[r2SCAN+rVV10] D8m pentatungsten trisilicide: G = 140 GPa, Young's modulus E = 362 GPa
[r²SCAN] CuPt2Nb [Pmmn]: G = 87 GPa, Young's modulus E = 233 GPa
[r²SCAN] GaIr2LaSi [P4/nmm]: G = 51 GPa, Young's modulus E = 138 GPa
[r2SCAN+U] CrFeTeO6 [P-421m]: G = 108 GPa, Young's modulus E = 278 GPa
[PBEsol] AlFe3Si2 [P4/mmm]: G = 144 GPa, Young's modulus E = 360 GPa
[r²SCAN] PdSi26C27 [F-43m]: G = 177 GPa, Young's modulus E = 420 GPa
[r²SCAN] CsSm2CuSe4 [Cmcm]: G = 26 GPa, Young's modulus E = 67 GPa
[r2SCAN+D4] PtTeSe [P3m1]: G = 33 GPa, Young's modulus E = 83 GPa